First-principles data

Within DFT-PBE, HfSc3Ga2Al2 in C2/m is found to have an enthalpy of formation of -0.5 eV/atom.

Ba2ZrTiO6 in P4/mmm was studied in SevenNet-0 (machine-learned potential), where its enthalpy of formation equals -3.2 eV/atom.

BiSbI6 in R3 was studied in r2SCAN+rVV10 (remark: doubtful: it includes the strain energy of another functional's geometry), where its enthalpy of formation equals -0.7 eV/atom.

Within PET-MAD-S 1.6+D3(BJ) (machine-learned potential), MgCdTeS in Cm is found to have an enthalpy of formation of -1.0 eV/atom.